Computed values

r2SCAN, for its lowest face predicts that CsZr4N5 (space group R-3m) has a workfunction ϕ of 2.18 eV.